## rock-salt lanthanum monoselenide(110) surface (Fm-3m), 17.0 Å film
PBEsol results
mean distance to the nearest neighbour: 2.973 Å
distance between the film's outermost nuclei: 15.05 Å
shortest distance between two atoms: 2.877 Å

## LaSbTe (P4/nmm), (100) surface, 6.6 Å film
PBE results
surface energy: 0.85 J/m²

## Pt2Mo-type VNi2 (Immm), Nb substituting for V, under -0.5% of biaxial strain in the (100) plane, 20% Nb
PBEsol results
lattice constant a: 2.564 Å
lattice constant b: 3.503 Å
lattice constant c: 7.466 Å
mean distance from the doped site to its 12 nearest neighbours: 2.552 Å
change in volume per atom: 2.294 %

## Li2TaNbO6 (R3), neutral Nb-site vacancy (V_Nb), 40-atom cell
PBEsol results
net spin moment of the cell: 5 μB
largest spin moment on one atom: 0.827 μB